DFT results

MoN (space group Amm2), Nb substituting for Mo, under -3% of biaxial strain in the (10-10) plane, 1 in 16 / PBE / density of states within about 0.4 eV of the Fermi level 0.504 states/eV per atom
NbSi2 (space group #153), V_Si^0 center, Nb-rich limit, 27-atom supercell / PBE (remark: doubtful: it includes the strain energy of another functional's geometry) / formation energy 1.75 eV